Simulation summary

| Compound | Symmetry | Case | Method | Wavenumber of the lowest-lying optical phonon at the Brillouin zone centre (negative if imaginary) [cm⁻¹] |
|---|---|---|---|---|
| trigonal ordered AlP0.5Sb0.5 | P3m1 | at 0.5 GPa | GGA-PBEsol | 61.90 |
| trigonal CuNiAl3 | P3m1 | - | EAM (force field) | 108.4 |